Computed values

Crystal, Functional, Remark, Thermochemical threshold at 0 K [eV]
H-loss channel forming GaF₂⁻ in DEA to gaseous GaHF₂, ωB97M-V//ωB97X-D3(BJ), not checked against measurements, 0.45
electron-induced heterolytic cleavage SbBr₂ → SbBr⁺ + Br⁻ in the gas phase, B2GP-PLYP-D3(BJ)//ωB97X-D3(BJ), not checked against measurements, 7.60